Calculated properties

DFT (PBEsol) run on LaYCu2O4 in P-3m1 finished: ΔH_f = -2.37 eV per atom
SevenNet-0 (machine-learned potential) run on Pb4MgS3Se2 in I4mm, +1.5% shear strain between [100] and [001] finished: E_strain = 0.032 meV/atom, shear stress component = 0.117 GPa